Computed values

## W₂MoN₃ [R32], N-site P (P_N), 1 out of 12
r2SCAN results
density of electronic states g(E) within roughly 0.4 eV on either side of the Fermi level: 0.482 states/eV per atom